Task: estimate the r²SCAN result for trigonal Mg2Ni12P7 (P-3, trigonal).
Answer: electric field gradient (EFG) V_zz at magnesium nuclei -0.34 ×10²¹ V/m², asymmetry parameter η of the Mg EFG tensor 0.00, Mg quadrupolar coupling constant C_Q (absolute value) 1.65 MHz and highest Mg NQR frequency 0.495 MHz

Q: What does r²SCAN give for tetragonal Ca2CuZn3Ge4 (P-4m2, tetragonal)?
A: The electric field gradient (EFG) V_zz at calcium nuclei is 0.98 ×10²¹ V/m², the asymmetry parameter η of the Ca EFG tensor is 0.43, the Ca quadrupolar coupling constant C_Q (absolute value) is 0.968 MHz, the highest Ca NQR frequency is 0.204 MHz, the electric field gradient (EFG) V_zz at copper nuclei is -0.80 ×10²¹ V/m² and the asymmetry parameter η of the Cu EFG tensor is 0.00.

Task: estimate the r²SCAN result for K2RaTa2O7 (I4/mmm).
Answer: electric field gradient (EFG) V_zz at potassium nuclei -0.36 ×10²¹ V/m², asymmetry parameter η of the K EFG tensor 0.00, K quadrupolar coupling constant C_Q (absolute value) 0.532 MHz, highest K NQR frequency 0.266 MHz, electric field gradient (EFG) V_zz at radium nuclei 7.86 ×10²¹ V/m² and asymmetry parameter η of the Ra EFG tensor 0.00

Task: estimate the r2SCAN+rVV10 result for monoclinic CuCrTe4 (P2/m, monoclinic).
Answer: electric field gradient (EFG) V_zz at copper nuclei 0.86 ×10²¹ V/m², asymmetry parameter η of the Cu EFG tensor 0.21, Cu quadrupolar coupling constant C_Q (absolute value) 4.58 MHz, highest Cu NQR frequency 2.31 MHz, electric field gradient (EFG) V_zz at chromium nuclei 0.87 ×10²¹ V/m² and asymmetry parameter η of the Cr EFG tensor 0.34

Q: What does r2SCAN+U give for BaInCrF6 (P3m1)?
A: The electric field gradient (EFG) V_zz at barium nuclei is -1.84 ×10²¹ V/m², the asymmetry parameter η of the Ba EFG tensor is 0.00, the Ba quadrupolar coupling constant C_Q (absolute value) is 10.5 MHz, the highest Ba NQR frequency is 5.24 MHz, the electric field gradient (EFG) V_zz at indium nuclei is -0.88 ×10²¹ V/m² and the asymmetry parameter η of the In EFG tensor is 0.00.

Task: estimate the r2SCAN+U result for trigonal MnPdIrO6 (P-31c, trigonal).
Answer: electric field gradient (EFG) V_zz at manganese nuclei 0.92 ×10²¹ V/m², asymmetry parameter η of the Mn EFG tensor 0.00, Mn quadrupolar coupling constant C_Q (absolute value) 7.32 MHz, highest Mn NQR frequency 2.20 MHz, electric field gradient (EFG) V_zz at oxygen nuclei -10.6 ×10²¹ V/m² and asymmetry parameter η of the O EFG tensor 0.36

Q: What does r²SCAN give for tetragonal La2Ni4RhSi3 (P-4m2, tetragonal)?
A: The electric field gradient (EFG) V_zz at lanthanum nuclei is -2.56 ×10²¹ V/m², the asymmetry parameter η of the La EFG tensor is 0.31, the La quadrupolar coupling constant C_Q (absolute value) is 12.7 MHz, the highest La NQR frequency is 2.70 MHz, the electric field gradient (EFG) V_zz at rhodium nuclei is 1.42 ×10²¹ V/m² and the asymmetry parameter η of the Rh EFG tensor is 0.00.

Task: estimate the r²SCAN result for Y2ScRuGa3Ge2 (Amm2).
Answer: electric field gradient (EFG) V_zz at yttrium nuclei 2.78 ×10²¹ V/m², asymmetry parameter η of the Y EFG tensor 0.74, electric field gradient (EFG) V_zz at scandium nuclei 1.54 ×10²¹ V/m², asymmetry parameter η of the Sc EFG tensor 0.78, Sc quadrupolar coupling constant C_Q (absolute value) 8.20 MHz and highest Sc NQR frequency 1.64 MHz

Task: estimate the r²SCAN result for CaPt2In (P63/mmc).
Answer: electric field gradient (EFG) V_zz at calcium nuclei -1.67 ×10²¹ V/m², asymmetry parameter η of the Ca EFG tensor 0.00, Ca quadrupolar coupling constant C_Q (absolute value) 1.65 MHz, highest Ca NQR frequency 0.353 MHz, electric field gradient (EFG) V_zz at indium nuclei 16.6 ×10²¹ V/m² and asymmetry parameter η of the In EFG tensor 0.00

Q: What does r²SCAN give for Cr6CN2 (P-31m)?
A: The electric field gradient (EFG) V_zz at chromium nuclei is -3.87 ×10²¹ V/m², the asymmetry parameter η of the Cr EFG tensor is 0.02, the Cr quadrupolar coupling constant C_Q (absolute value) is 14.0 MHz, the highest Cr NQR frequency is 7.01 MHz, the electric field gradient (EFG) V_zz at carbon nuclei is 0.21 ×10²¹ V/m² and the asymmetry parameter η of the C EFG tensor is 0.66.

Q: What does r2SCAN+U give for double perovskite Ca2CrReO6?
A: The electric field gradient (EFG) V_zz at calcium nuclei is -1.98 ×10²¹ V/m², the asymmetry parameter η of the Ca EFG tensor is 0.79, the Ca quadrupolar coupling constant C_Q (absolute value) is 1.95 MHz, the highest Ca NQR frequency is 0.390 MHz, the electric field gradient (EFG) V_zz at chromium nuclei is -1.45 ×10²¹ V/m² and the asymmetry parameter η of the Cr EFG tensor is 0.99.

Task: estimate the r²SCAN result for tetragonal LaCoRuB2 (I-4m2, tetragonal).
Answer: electric field gradient (EFG) V_zz at boron nuclei 1.16 ×10²¹ V/m², asymmetry parameter η of the B EFG tensor 0.41, B quadrupolar coupling constant C_Q (absolute value) 1.14 MHz and highest B NQR frequency 0.585 MHz